Computed values

## antiparallel bilayer of GaSe-type InTe in AbbA AccA stacking, stacking written from the bottom layer up, anion sites capitalized
HSE06-D3(BJ) on r2SCAN+rVV10 geometries results
remark: not checked against measurements; sensitive to the layer spacing, which this method didn't relax
E − E(AbbA BaaB): 166.55 meV per unit cell

## ordered Hf0.5Zr0.5O2 (space group Pc, #7), carbon–scandium complex (C_O–Sc_Hf), polar orthorhombic phase, Hf and Zr in alternate (001) planes, charge +1, on the O site with 2 Hf at 2.04 to 2.13 Å and 1 Zr at 2.17 Å, atom: C with 2 O at 1.44 to 1.56 Å, 1 Zr at 2.17 Å, 1 Sc at 2.24 Å and 1 Hf at 2.37 Å, part of the defect
HSE06 ΔSCF on r2SCAN geometries results
remark: such values missed their lab check; the ground state's spin is unsure
C 1s core-level shift with respect to C_O in the -2 charge state: 5.33 eV